DFT results

[rev-vdW-DF2] Cp adsorbed on Rh(111) precovered with 4.0 CO per nm², 1.01 nm² cell: shortest bond from adsorbate C to surface Rh = 2.12 Å, longest C-C bond length within the adsorbate = 1.48 Å